Simulation summary

| Compound | Symmetry | Theory | Remark | ΔE$_{mix}$ vs. I4/mmm Rb$_{6}$Au$_{4}$BrCl and I4/mmm K$_{6}$Au$_{4}$BrCl [meV/atom] |
|---|---|---|---|---|
| K4Rb2Au4BrCl | I-4m2 | WC | doubtful: it includes the strain energy of another functional's geometry | 1.123 |